First-principles data

According to r2SCAN ΔSCF on r2SCAN+rVV10 geometries, a surface Ru atom (bonded to 6 Al and 4 Ru, and to Cl of the adsorbate; 0.1 Å above the adsorbate-free surface's top heavy atom; one of 2 alike) beside reacted AlMeCl2 (split into CH3AlCl (on Ru) and Cl (on Al and Ru)) on bare RuAl (110) substrate (1.00 nm⁻² coverage) (remark: its lab check passed, but had no case like this; its calibration, in a metal, may not carry over; other products may be lower) has an E_B(Ru 3d5/2) (E_F = 0, calibrated to one experimental line) of 278.62 eV.
According to r2SCAN ΔSCF on r2SCAN+rVV10 geometries, a surface Ru atom (bonded to 9 Ru, and to Ga and Cl of the adsorbate; 0.1 Å above the adsorbate-free surface's top heavy atom; one of 3 alike) beside intact adsorbed GaCl3 on clean Ru(0001) (0.99 nm⁻² coverage) (remark: its lab check passed, but had no case like this; at best metastable, as a reacted form is lower) has an E_B(Ru 3d5/2) (E_F = 0, calibrated to one experimental line) of 279.66 eV, a Ru 3d5/2 chemical shift referenced to the substrate's own Ru 3d5/2 line of -0.33 eV, a ΔBE_initial(Ru 3d5/2) vs. substrate peak of -0.29 eV and a final-state contribution to the Ru 3d5/2 core-level shift relative to the substrate peak of -0.04 eV.